First-principles data

According to r²SCAN, Mg4P2ClI (R-3m) has a conduction-band effective mass of 0.33 m0. At the DFT-LDA level, CsH$_8$Pd$_2$Rb$_3$ (No. 81) (under 4 GPa) shows a conduction-band effective mass of 1.05 m0.